Simulation summary

Within GGA-PBEsol, Rh2O3(II)-type In2O3 (under biaxial strain of +1.5% in the (010) plane) is found to have a strain energy Es of 4.668 meV per atom and a mean biaxial stress (tension positive) of 3.956 GPa.
CuInSe2 (P-4m2) (+3% biaxial strain in the (001) plane) was studied in GGA-PBEsol, where its strain energy Es equals 7.860 meV per atom and its mean biaxial stress (tension positive) equals 1.759 GPa.
Mg2Pb3S5 (R-3m, no. 166) (+2% strain applied along the [1-100] axis) was studied in r2SCAN meta-GGA, where its strain energy Es equals 1.936 meV per atom and its uniaxial stress (tension positive) equals 1.339 GPa.
CrB-type YGe (Cmcm, no. 63) (under biaxial strain of -1.6% in the (001) plane) was studied in PET-OMAD-S (machine-learned potential), where its strain energy Es equals 5.589 meV per atom and its mean biaxial stress (tension positive) equals -2.561 GPa.
Within GGA-PBEsol, orthorhombic Ba2In2O5 (+2% biaxial strain in (001), no Poisson relaxation) is found to have a strain energy Es of 9.548 meV per atom and a mean biaxial stress (tension positive) of 4.339 GPa.
thortveitite (Sc2Si2O7) (C2/m, no. 12) (+1% strain applied along the [001] axis) was studied in MACE-MPA-0+D3(BJ) (machine-learned potential), where its strain energy Es equals 0.593 meV per atom and its uniaxial stress (tension positive) equals 1.631 GPa.
Within GGA-PBEsol, Sc2InAlN4 (R-3m) (-1.5% biaxial strain in the (0001) plane) is found to have a strain energy Es of 7.970 meV per atom and a mean biaxial stress (tension positive) of -7.809 GPa.
Within r2SCAN meta-GGA, MgCdS2 (R3m, no. 160) (under biaxial strain of +1.5% in the (0001) plane) is found to have a strain energy Es of 3.213 meV per atom and a mean biaxial stress (tension positive) of 1.548 GPa.